| Crystal | System | Method | Remark | Initial-state O 1s core-level binding energy shift relative to the O average in the defect-free film [eV] | O 1s BE shift (initial state only, same atom, defective minus pristine) [eV] |
|---|---|---|---|---|---|
| InGaZnO4 (amorphous, low density, 5.24 g/cm³) | O atom (bonded to 1 In, 1 Ga and 1 Zn; 3.19 Å from the defect) at an O vacancy holding two H (charge 0; as two H on metals; the missing O was bonded to 2 Ga and 1 Zn; nearest metals Ga at 1.9 Å, Zn at 2.1 Å, Ga at 2.2 Å, In at 3.4 Å and Ga at 3.7 Å) | r²SCAN | not checked against measurements; a learned potential made the glass; with the core hole its sign may differ | -0.09 | 0.08 |